Computed values

| Crystal | Symmetry | Case | Functional | Remark | Result |
|---|---|---|---|---|---|
| Al5Ni4Ta | P4/mmm | (110) facet, 8.0 Å film | SCAN+rVV10 | - | work function 4.7 eV |
| TiIrGe | P-6m2 | - | PBEsol | - | density of states within about 0.4 eV of the Fermi level 0.630 states/eV per atom |
| ordered Cs0.2Rb0.8Br | Immm | (100) facet, 9.8 Å film | r2SCAN | - | surface energy 0.2 J/m² |
| Cu7P | Fm-3m | neutral P_Cu (next to 12 Cu), 32-atom cell | PBEsol | - | density of states within about 0.4 eV of the Fermi level 0.287 states/eV per atom |
| ordered Sn0.0625Si0.4375Ge0.5 | P3m1 | neutral v_Ge (site 2 of 4), 32-atom cell, from the pure elements | mBEEF | doubtful: it includes the strain energy of another functional's geometry | formation energy 4.0 eV |
| Ir7Zn | Fm-3m | neutral Zn_Ir (next to 12 Ir), 32-atom cell | HISS | - | density of states within about 0.4 eV of the Fermi level 0.455 states/eV per atom |
| CHf3Si | Cmcm | (110) facet, 6.5 Å film | r2SCAN | - | density of states within about 0.2 eV of the Fermi level 0.599 states/eV per atom |
| C2Nb2Ti | C2/c | (110) facet, 4.4 Å film | r2SCAN | - | density of states within about 0.2 eV of the Fermi level 0.409 states/eV per atom |
| I6SnSr2 | C2/m | sheet, 1 layer | rVV10 | - | electron affinity 3.8 eV |
| CaGePtSi2 | I4mm | (100) facet, 12.8 Å film | LDA | - | work function 4.3 eV |
| Al3Ti2 | - | (100) film, about 8 Å thick ({110} on the underlying cubic axes), with Mg for the outermost Al | HISS | - | density of states within about 0.2 eV of the Fermi level 0.656 states/eV per atom |
| H6LiNa2Rh | Fm-3m | (110) facet, 7.6 Å film | PBEsol | - | ionization energy 5.4 eV |